With rev-vdW-DF2, we obtain for CH3OH adsorbed on the Ni/Si termination of NiSi(111) a zero-point energy change on adsorption (ΔZPE) of 0.05 eV, a Bader charge on the adsorbate (net) of -0.08 e, a ΔWF on adsorption, 1.16 nm² per adsorbate of -0.84 eV and a highest harmonic vibrational frequency of the adsorbate of 3304 cm^-1.
Calculations on HCl adsorbed on Ir(111) with rev-vdW-DF2 yield a zero-point energy change on adsorption (ΔZPE) of 0.03 eV, a Bader charge on the adsorbate (net) of 0.09 e, a ΔWF on adsorption, 1.03 nm² per adsorbate of -0.50 eV and a highest harmonic vibrational frequency of the adsorbate of 2667 cm^-1.
Calculations on Ru(10-15) with adsorbed CH3CH(CH3)CH3 with rev-vdW-DF2 yield a zero-point energy change on adsorption (ΔZPE) of -0.03 eV, a Bader charge on the adsorbate (net) of 0.03 e, a ΔWF on adsorption, 1.35 nm² per adsorbate of -0.68 eV and a highest harmonic vibrational frequency of the adsorbate of 3011 cm^-1.
Calculations on Mo(111) with adsorbed MoO2Cl2 with rev-vdW-DF2 (remark: some starts fell apart, so it may be short-lived) yield a zero-point energy change on adsorption (ΔZPE) of 0.01 eV, a Bader charge on the adsorbate (net) of -2.15 e, a ΔWF on adsorption, 1.2 nm² per adsorbate of 0.29 eV and a highest harmonic vibrational frequency of the adsorbate of 633 cm^-1.
With rev-vdW-DF2, we obtain for SiH2Cl2 on Si-terminated C54-TiSi2(111) (remark: some starts fell apart, so it may be short-lived) a zero-point energy change on adsorption (ΔZPE) of -0.05 eV, a Bader charge on the adsorbate (net) of -0.55 e, a ΔWF on adsorption, 1.36 nm² per adsorbate of 0.52 eV and a highest harmonic vibrational frequency of the adsorbate of 2076 cm^-1.
With rev-vdW-DF2, we obtain for CH3Br adsorbed on the Si-terminated (112) surface of tetragonal MoSi2 a zero-point energy change on adsorption (ΔZPE) of 0.02 eV, a Bader charge on the adsorbate (net) of 0.06 e, a ΔWF on adsorption, 1.24 nm² per adsorbate of -0.49 eV and a highest harmonic vibrational frequency of the adsorbate of 3104 cm^-1.